First-principles data

compound & theory & thermal depth of the first trapped electron [eV] & E$_{rel}$ (first electron) [eV] & effective correlation energy U_eff [eV] & E$_B$ [eV] \\
\hline
threefold vacancy beside Sr in HfO2 at Δμ(O) = −3 eV & VASP (PBEsol, Makov-Payne) & 0.977 & 0.970 & 0.812 & 1.79 \\